Computed values

Ba₂WO₅ [No. 62], under uniaxial strain of +3% in the [001] direction, other dimensions fixed
functional: PBEsol
lowest optical phonon at the zone centre (negative if imaginary): 41.73 cm⁻¹
mean electronic relative permittivity: 4.560
long-wavelength refractive index (mean over directions): 2.135